Formula & Symmetry & Functional & Result \\
\hline
Ni2Ru2Ir5 & P-1 & r2SCAN & interband ε$_{2}$ averaged over 800–2500 nm 120 \\
Pt$_{3}$Sr$_{4}$Si & Pmm2 & r2SCAN & mean atomic volume 27.6 A^3/atom \\
elpasolite cesium sodium lanthanum chloride & Fm$\bar{3}$m & r2SCAN+rVV10 & band gap pressure coefficient 110 meV/GPa; calculated band gap volume deformation potential -2.49 eV; calculated dE_g^dir/d ln V -2.49 eV; bulk modulus −V(∂P/∂V) 22.6 GPa \\
MgB & Fmmm & r2SCAN & unscreened plasma frequency 5.40 eV; Fermi-surface rms average of v$_{F}$ 8.17 ×10⁵ m/s; ρ$_{0}$ × λ 15.2 ×10⁻¹⁶ Ω m²; minimum plasma frequency 4.46 eV; largest intraband plasma frequency 6.30 eV; resistivity × MFP along the best axis 11.9 ×10⁻¹⁶ Ω m² \\